Simulation summary

Ti$_{6}$CoBi$_{2}$ in P$\bar{6}$2m, No. 189 was studied in r2SCAN meta-GGA, where its nearest neighbours (Ti–Co) equals 2.43 Å and its nearest neighbours (Ti–Bi) equals 2.90 Å. Within r2SCAN meta-GGA, Fe$_{2}$Ga in P$\bar{6}$2m, No. 189 is found to have a nearest neighbours (Fe–Ga) of 2.48 Å and a nearest neighbours (Fe–Fe) of 2.55 Å. Within r2SCAN meta-GGA, Sr$_{2}$Au$_{15}$Sb$_{2}$ in R$\bar{3}$m, No. 166 is found to have a nearest neighbours (Au–Au) of 2.79 Å, a nearest neighbours (Sb–Sb) of 2.87 Å and a nearest neighbours (Sr–Au) of 3.30 Å. Sr$_{2}$BiTaO$_{6}$ in C2/m, No. 12 was studied in r2SCAN meta-GGA, where its nearest neighbours (Ta–O) equals 1.99 Å, its nearest neighbours (Bi–O) equals 2.33 Å and its nearest neighbours (Sr–O) equals 2.49 Å. La$_{2}$Cu$_{4}$Zn$_{5}$ in Fmmm, No. 69 was studied in r2SCAN meta-GGA, where its nearest neighbours (Cu–Zn) equals 2.49 Å and its nearest neighbours (La–Cu) equals 3.02 Å. Within r2SCAN meta-GGA, ZrTiMoPt in F$\bar{4}$3m, No. 216 is found to have a nearest neighbours (Ti–Mo) of 2.80 Å, a nearest neighbours (Zr–Mo) of 2.80 Å and a nearest neighbours (Zr–Pt) of 2.80 Å. Within r²SCAN+U+rVV10, KPbMnBr$_{6}$ in P$\bar{3}$1c, No. 163 is found to have a nearest neighbours (Mn–Br) of 2.69 Å, a nearest neighbours (Pb–Br) of 2.87 Å and a nearest neighbours (K–Br) of 3.22 Å. Zr$_{2}$Co$_{3}$Sn in P6$_{3}$/mmc, No. 194 was studied in r2SCAN meta-GGA, where its nearest neighbours (Co–Co) equals 2.34 Å, its nearest neighbours (Co–Sn) equals 2.64 Å and its nearest neighbours (Zr–Co) equals 2.95 Å. CrPaRuO$_{6}$ in P$\bar{3}$1c, No. 163 was studied in r²SCAN+U, where its nearest neighbours (Cr–O) equals 1.99 Å, its nearest neighbours (Ru–O) equals 2.02 Å and its nearest neighbours (Pa–O) equals 2.17 Å. Within r2SCAN meta-GGA, Hf$_{2}$Rh$_{2}$Cu$_{2}$InAl in P$\bar{4}$m2, No. 115 is found to have a nearest neighbours (Hf–Rh) of 2.68 Å, a nearest neighbours (Rh–Al) of 2.68 Å, a nearest neighbours (Hf–Cu) of 2.69 Å and a nearest neighbours (Cu–In) of 2.80 Å. C$_{7}$H$_{5}$FeNO$_{5}$ in P2$_{1}$/c, No. 14 was studied in r²SCAN+rVV10, where its nearest neighbours (H–O) equals 0.97 Å, its nearest neighbours (H–C) equals 1.08 Å, its nearest neighbours (C–O) equals 1.26 Å, its nearest neighbours (N–C) equals 1.33 Å, its nearest neighbours (C–C) equals 1.38 Å and its nearest neighbours (Fe–O) equals 2.00 Å. C11H10Cl2CuIN2S2 in P-1 was studied in r²SCAN+rVV10, where its nearest neighbours (H–C) equals 1.08 Å, its nearest neighbours (N–C) equals 1.34 Å, its nearest neighbours (C–C) equals 1.38 Å, its nearest neighbours (C–Cl) equals 1.77 Å, its nearest neighbours (C–S) equals 1.77 Å and its nearest neighbours (N–Cu) equals 2.02 Å. Within r²SCAN+rVV10, BaMnGeS$_{4}$ in Fdd2, No. 43 is found to have a nearest neighbours (Ge–S) of 2.20 Å, a nearest neighbours (Mn–S) of 2.37 Å and a nearest neighbours (Ba–S) of 3.20 Å. Ni4Au2Sn7 in C2/m was studied in r2SCAN meta-GGA, where its nearest neighbours (Ni–Sn) equals 2.59 Å and its nearest neighbours (Ni–Au) equals 2.64 Å. Within r2SCAN meta-GGA, Rh3Te4 in Fd-3m is found to have a nearest neighbours (Rh–Te) of 2.54 Å. Within r²SCAN+rVV10, C$_{10}$H$_{14}$ClN$_{3}$O$_{2}$ in Cc, No. 9 is found to have a nearest neighbours (H–O) of 0.97 Å, a nearest neighbours (H–N) of 1.04 Å, a nearest neighbours (C–H) of 1.08 Å, a nearest neighbours (C–N) of 1.33 Å and a nearest neighbours (H–Cl) of 2.18 Å. K3Fe(PO4)2 in P-3m1 was studied in r²SCAN+U, where its nearest neighbours (P–O) equals 1.51 Å, its nearest neighbours (Fe–O) equals 2.02 Å and its nearest neighbours (K–O) equals 2.57 Å. CaAl$_{3}$ in Pmmn, No. 59 was studied in r2SCAN meta-GGA, where its nearest neighbours (Al–Al) equals 2.73 Å and its nearest neighbours (Ca–Al) equals 3.20 Å. TiCuAgZn in F$\bar{4}$3m, No. 216 was studied in r2SCAN meta-GGA, where its nearest neighbours (Cu–Zn) equals 2.67 Å, its nearest neighbours (Ti–Ag) equals 2.67 Å and its nearest neighbours (Ti–Cu) equals 2.67 Å. Within r²SCAN+rVV10, Rb$_{2}$NaInAs$_{2}$ in Ibam, No. 72 is found to have a nearest neighbours (In–As) of 2.73 Å, a nearest neighbours (Na–As) of 2.99 Å and a nearest neighbours (Rb–As) of 3.53 Å. Within r2SCAN meta-GGA, ScNbRu$_{2}$ in Pmma, No. 51 is found to have a nearest neighbours (Nb–Ru) of 2.63 Å and a nearest neighbours (Sc–Ru) of 2.77 Å. Ag$_{2}$PHSe$_{4}$ in P1, No. 1 was studied in r2SCAN meta-GGA, where its nearest neighbours (H–Se) equals 1.48 Å, its nearest neighbours (P–Se) equals 2.20 Å and its nearest neighbours (Ag–Se) equals 2.61 Å. Within r²SCAN+rVV10, Tl$_{2}$TcBr$_{4}$Cl$_{2}$ in C2/m, No. 12 is found to have a nearest neighbours (Tc–Cl) of 2.35 Å, a nearest neighbours (Tc–Br) of 2.52 Å and a nearest neighbours (Tl–Cl) of 3.25 Å. Y$_{2}$NiSn$_{3}$ in Cm, No. 8 was studied in r2SCAN meta-GGA, where its nearest neighbours (Ni–Sn) equals 2.51 Å and its nearest neighbours (Y–Sn) equals 3.06 Å.